Calculated properties

According to r2SCAN, sodium magnesium phosphate (NaMgPO4) in I-4 (remark: without LO-TO splitting) has a top zone-centre optical mode of 1037 cm⁻¹. According to r2SCAN+rVV10, La2O2(C4O4) in C2/m (remark: without LO-TO splitting) has a top zone-centre optical mode of 1832 cm⁻¹. At the r2SCAN level, orthorhombic calcium hafnate (remark: without LO-TO splitting) shows a top zone-centre optical mode of 793 cm⁻¹. According to HSE06, PbClF in Pnma (remark: without LO-TO splitting) has a top zone-centre optical mode of 294 cm⁻¹.